Computed values

formula & system & theory & remark & binding energy (positive if bound) relative to 2 separate atoms of interstitial H 8.3 Å into the Si0.75Ge0.25 (Fermi level at the CBM of Si0.75Ge0.25) [eV] \\
\hline
Si vacancy decorated with 2 H atoms near the interface of SiO$_{2}$ on Si-strained Si$_{0.75}$Ge$_{0.25}$(001) & located in Si$_{0.75}$Ge$_{0.25}$, interface 1 at a distance of 3.5 Å & DFT-HSE06 & one site in one model; a nearby site is lower; a lower state of another sort isn't counted; not checked against measurements & 3.42 \\